First-principles data

Task: estimate the HSE06-D3(BJ)//r2SCAN+rVV10 result for the reaction N-H* + MoCl5 → N-MoCl4* + HCl on AlN(0001) with every outermost Al atom capped, 75% by NH2 and 25% by NH3 (1.00 nm² cell) (remark: not checked against measurements; other bonds change too; the polar slab has an unscreened field).
Answer: reaction energy with the products still adsorbed, referenced to the separated reactants -2.67 eV, ΔE_r for non-interacting reactants going to non-interacting products -2.24 eV and product desorption energy 0.43 eV

Q: What does optB88-vdW//r2SCAN+rVV10 give for the reaction [C4H9S]* + Ru(tmm)(CO)3 → [C4H9S]Ru(tmm)(CO)2* + CO (Ru(tmm)(CO)3 = tricarbonyl(trimethylenemethane)ruthenium) at a full inhibitor layer of butanethiol (bound by BuSH → C4H9S* + ½ H2; 6.1 per nm²), less one molecule per cell, on Cu(111) (clean surface) (1.48 nm² cell) (remark: not checked against measurements)?
A: The reaction energy with the products still adsorbed, referenced to the separated reactants is 1.35 eV and the ΔE_r for non-interacting reactants going to non-interacting products is 1.77 eV.

Task: estimate the RPBE//rev-vdW-DF2 result for CF3C(O)O(ads) → CF3(ads) + CO2(ads) on Ir(211) (remark: not checked against measurements).
Answer: ΔE of reaction with adsorbates at infinite separation 0.11 eV

Q: What does r2SCAN+rVV10 give for the reaction MoOCl4 → MoCl4* + O* on Mo(110) (clean surface) (1.12 nm² cell) (remark: not checked against measurements)?
A: The annealed-surface reaction energy, separated reactants to adsorbed products is -8.04 eV.

Task: estimate the r2SCAN+rVV10 result for the reaction O-H* + O-GaMe2* → (O)2GaMe* + CH4 (later ligand exchange; following O-H* + GaMe3 → O-GaMe2* + CH4; the grafted Ga is bonded to one O and one OH of the surface) on hydroxylated rutile SnO2(110), with 4.7 terminal OH and 4.7 bridging OH per nm² (1.29 nm² cell) (remark: not checked against measurements; other bonds change too; sensitive to the slab's thickness).
Answer: reaction energy to the separated products 0.69 eV, energy of reaction to the adsorbed products (desorption not included) 0.67 eV and E_des of the gaseous product 0.02 eV

Q: What does r2SCAN+rVV10//rev-vdW-DF2 give for the dissociation of adsorbed SiF3 into adsorbed SiF2 and F on W(110) (remark: not checked against measurements)?
A: The ΔE of reaction with adsorbates at infinite separation is 0.28 eV.

Task: estimate the optB88-vdW//rev-vdW-DF2 result for CH2CC* dissociation into CH2C* and C* on the Al-terminated Al3Ti(110) surface (remark: not checked against measurements).
Answer: ΔE of reaction with adsorbates at infinite separation 0.41 eV

Q: What does optB88-vdW//rev-vdW-DF2 give for CH* + OH* formation from CHOH* on the (10-11) plane of ε-TaN with a terminating N layer (remark: not checked against measurements)?
A: The ΔE of reaction with adsorbates at infinite separation is -2.37 eV.

Task: estimate the r2SCAN+rVV10 result for the reaction Si-H* + SiH3Cl → Si-Cl* + SiH4 on Si(100)-(2×1), with one H on each dimer atom (1.18 nm² cell) (remark: not checked against measurements).
Answer: reaction energy with the products still adsorbed, referenced to the separated reactants -0.20 eV, ΔE_r for non-interacting reactants going to non-interacting products -0.06 eV and product desorption energy 0.14 eV

Q: What does rev-vdW-DF2 give for the conversion of adsorbed CH2CHCH and adsorbed oxygen into adsorbed CHCHCH and adsorbed OH on Ni(111) (remark: not checked against measurements)?
A: The ΔE of reaction with adsorbates at infinite separation is 0.09 eV.

Q: What does RPBE//rev-vdW-DF2 give for breakdown of CCHCHCC already adsorbed on Al/Sc-terminated Al3Sc(111) into CHCHC* and C2* (remark: not checked against measurements; the surface itself rearranges)?
A: The ΔE of reaction with adsorbates at infinite separation is 0.28 eV.

Q: What does optB88-vdW//rev-vdW-DF2 give for the reaction SiO* → O* + Si* on Si-terminated PtSi(011) (axes b < a < c) (remark: not checked against measurements; the surface itself rearranges)?
A: The ΔE of reaction with adsorbates at infinite separation is 0.92 eV.